Calculated properties

According to MS-PBEl, Bi3AlNi12 (P4/mmm, No. 123) has a density of states within about 0.4 eV of the Fermi level of 0.776 states/eV per atom.
At the PET-OMat-S (machine-learned potential) level, chalcopyrite CuGaTe2 (I-42d) (+3% uniaxial strain along [100]) shows a volume of 28.5 Å³/atom.